Within HSE06 on r²SCAN+rVV10 geometries, W in place of Hf at the 180° domain wall on (010) in polar orthorhombic (Pca21) Hf0.5Zr0.5O2 (with the tetragonal pattern kept and the polar layers in register, cations ordered in planes that alternate along c, charge +2, defect at (0, 0, 0) of the non-polar parent's cell, one defect per 53 Å² of wall) (remark: not checked against measurements; uncorrected for its images' field, which can attract the wall) is found to have an abs(E_domain 1 − E_domain 2) of the defect of 0.001 eV.

Within RPBE//rev-vdW-DF2, the reaction Ru(C2H5)Cp(CO)2* → Ru(CH3CH)Cp(CO)2* + H* on Ru(0001) precovered with 3.8 NH per nm² (1.59 nm² cell) (remark: the reactant is unbound in this method, so this means little) is found to have an activation energy (E_a) relative to the adsorbed reactant state of 0.68 eV.

The B step (close-packed, with a triangular microfacet) on the (111) surface of Cu (space group Fm-3m) (unreconstructed, one layer high, from the vicinal (553) surface with terraces 9.5 Å wide, for the Cu atom with 11 neighbours within 3.03 Å) was studied in DFT-PBEsol, where its z − z_bulk (z along the outward normal of the vicinal surface) equals 0.04 Å, its mean signed deviation of bond lengths from their bulk values equals -0.2 % and its centroid of the occupied d-projected DOS with respect to E_F equals -2.82 eV.

Within rev-vdW-DF2, Co(CO)4(ads) → Co(CO)3(ads) + CO(ads) on CoSi2(111) (Si termination, Si precoverage 16.1 nm⁻²) (1.12 nm² cell) (remark: this method missed its lab check on clean surfaces' barriers; the barrier may be too high, as the path starts above the reactants' lowest state) is found to have an activation energy (E_a) relative to the adsorbed reactant state of 0.71 eV, a reverse activation barrier from the separately adsorbed products of 0.04 eV and an E_TS − E(gas-phase reactant) of -0.92 eV.